DFT results

formula & space group & case & functional & remark & result \\
\hline
hydroxylated (0001) surface of wurtzite ZnO with 5.6 bridging OH groups per nm² & - & surface O atom (bonded to 2 H and Zn; donating 2 H bonds to O; 0.6 Å above the adsorbate-free surface's top heavy atom) beside reacted SiH2Cl2 (split into ClH2Si (on O) and Cl (on Zn)), θ = 0.92 nm⁻² & PBEsol ΔSCF on r²SCAN+rVV10 geometries & its lab check passed, but had no case like this; the slab has an unscreened polarization field; the slab's own field lowers the top's lines by roughly 0.2 eV against the substrate's; other products may be lower & E$_{B}$(O 1s) (adsorbate-free surface E$_{vac}$ = 0, calibrated to one experimental line) 535.82 eV; ΔBE(O 1s) vs. the substrate peak 2.30 eV \\
bare Mo(110) & - & band of the symmetric Mo-C stretch of CH3 bonded to three Mo (one mode per cell) at the reacting site after the step Pt(MeCp)Me3 → Pt(MeCp)Me2* + Me*, 1.1 nm² cell & PBEsol & other bonds also changed, which the equation doesn't show; the product may have lower forms & avg. bond length (stretching bonds) 2.336 Å \\
clean Al(111) surface & - & band of the Al-C stretch of C bonded to Al and O (one mode per cell) at the reacting site after the step Mo(CO)6 → Mo(CO)5* + CO*, cell covering 1.1 square nanometres & PBEsol & not checked against measurements; the product may have lower forms & infrared band strength per cell for out-of-plane polarisation 0.1 km/mol \\
the aqueous reaction NH2OH + SiH2(OH)(PH2) → SiH2(OH)(ONH2) + PH3 & - & undissociated molecules at 1 mol/L in pure water, no explicit solvent & LC-ωPBE-D3(BJ)/SMD//B3LYP-D4 & checked against only a few measurements & ΔG$_{rxn}$ at 25 °C -66.1 kJ/mol \\
gas-phase oxidative addition Ru(cod)(CO)2 + H2O → RuH(cod)(OH)(CO)2 & - & cod: 1,5-cyclooctadiene & r²SCAN-D4//ωB97X-D3(BJ) & the same calculation in ωB97M-V missed its lab check on transition metals' reaction enthalpies & enthalpy change of the reaction at 298 K -26.4 kJ/mol \\
ZB GaAs & - & vacancy–N defect pair (Vac$_{\mathrm{Ga}}$–N$_{\mathrm{As}}$), lowest-energy configuration for each charge state & DD-r²SCAN & - & relaxation volume in charge state -2 with the Fermi level at the valence band maximum -30.6 Å³; V$_{rel}$ (q = -2, E$_{F}$ = CBM) -67.0 Å³; minimum dE_f/dε over defect orientations for biaxial tensile strain in the (001) plane, q = -2, E$_{F}$ at the VBM 139 meV/%; upper bound over defect orientations of the formation energy change per unit tensile biaxial strain in the (001) plane, charge -2, Fermi level at VBM 177 meV/%; dE_f/dε for uniaxial stress ∥ [110] (ε > 0 in tension, q = -2, E$_{F}$ = E$_{VBM}$, min. over orientations) 39 meV/%; formation energy change per unit tensile strain under [110] uniaxial stress, highest value over orientations, q = -2, E$_{F}$ at the valence band maximum 135 meV/% \\
a Ga vacancy near the interface of pseudomorphic Al0.25Ga0.75N on GaN(0001) & - & 4.2 Å into the GaN from interface 2, the N face, (000-1), of GaN against Al0.25Ga0.75N, at a site bonded to 4 N & HSE06 & one site in one model; the defect moves or rebonds away from this site; includes a wider rearrangement of the stack; this method missed its lab check & energy of the +3/0 transition level relative to the valence-band edge of Al$_{0.25}$Ga$_{0.75}$N 1.03 eV; energy from the +3/0 defect transition level up to the Al$_{0.25}$Ga$_{0.75}$N CBM 2.69 eV \\
clean Pd(111) surface & - & surface Pd atom (bonded to 9 Pd, and to Si of the adsorbate; level with the adsorbate-free surface's top heavy atom; one of 2 alike) beside reacted SiHCl3 (split into Cl3Si (on Pd) and H (on Pd)), θ = 0.95 nm⁻² & r²SCAN on r²SCAN+rVV10 geometries & other products may be lower & ground-state QTAIM charge of Pd -0.15 e; final-state Bader charge of Pd, including the core-hole charge 0.09 e \\
amorphous multicomponent oxide with In, Ga and Zn cations in a mole ratio of 1:3:2 & - & O atom (bonded to 1 In, 1 Ga and 2 Zn; 3.66 Å from the defect) at an O vacancy holding one H (charge -1; as H on metal; the missing O was bonded to 2 Ga and 2 Zn; nearest metals Ga at 1.8 Å, Zn at 2.2 Å, Ga at 2.4 Å, Zn at 3.3 Å and Ga at 3.6 Å) & r2SCAN & not checked against measurements; a learned potential made the glass; metals trap two of the electrons, and in HSE06 such forms are almost never as stable as charge +1; without the cell's charged background, about 0.2 eV higher per unit of positive charge; with the core hole its sign may differ & initial-state ΔBE(O 1s) vs. the O mean in the defect-free film -0.15 eV; O 1s binding energy shift in the initial-state approximation, relative to the same atom without the defect 0.20 eV \\
ZrCl4 adsorbed on fluorinated bixbyite In2O3(111), with 10.1 F per nm² & - & coverage 0.56 per nm², intact & ωB97M-V//r²SCAN+rVV10 & not checked against measurements; one of several forms of this termination; a bond of the surface opens & adsorption energy (negative if bound) -2.63 eV \\
tetragonal MgF$_{2}$ & - & Au at the Mg position, chemical potentials referenced to the elemental phases & rev-vdW-DF2 with HSE06 band edges & not checked against measurements & defect formation energy at mid-gap 9.88 eV; most stable charge state with the Fermi level at midgap 0.00 e \\
alpha-Al$_{2}$O$_{3}$ & R$\bar{3}$c, rhombohedral & interstitial Rh atom, charge +2, spin 1/2, about Ci symmetry, nucleus: Rh with 6 O at 2.01 to 2.16 Å and 2 Al at 2.27 to 2.28 Å, part of the defect and with the most spin & PBEsol on HSE06 geometries & transition-metal guests' couplings missed their lab check; the orbital term is left out, and may be large & ¹⁰³Rh isotropic hyperfine parameter a 19.2 MHz; anisotropic ¹⁰³Rh hyperfine constant b (A∥ = a + 2b) -24.3 MHz \\